Computed values

| compound | system | theory | remark | nuclear quadrupole coupling constant C_Q of ¹⁷O [MHz] |
|---|---|---|---|---|
| amorphous In-Ga-Zn oxide (In:Ga:Zn = 2:1:1) | O atom (bonded to 2 In, 1 Ga and 1 Zn; 3.57 Å from the defect) at an O vacancy holding two H (charge 0; as two H on metals; the missing O was bonded to 1 In, 1 Ga and 2 Zn; nearest metals In at 1.9 Å, Ga at 2.0 Å, Zn at 2.1 Å, Zn at 2.2 Å and Zn at 3.6 Å) | LAK on r2SCAN geometries | such values missed their lab check; a learned potential made the glass; the sign means little, as η is near 1 | -0.48 |
| a-InGaZnO (In:Ga:Zn = 1:3:6) | O atom (bonded to 1 In, 1 Ga and 2 Zn; to 1 In, 1 Ga and 1 Zn without the defect; 3.38 Å from the defect) at interstitial H (charge -1; as H on metal; nearest metals Zn at 1.7 Å, In at 1.9 Å, Zn at 2.8 Å, Zn at 2.9 Å and Zn at 3.2 Å) | LAK on r2SCAN geometries | such values missed their lab check; a learned potential made the glass; usually not the lowest form at this charge; the sign means little, as η is near 1 | -1.87 |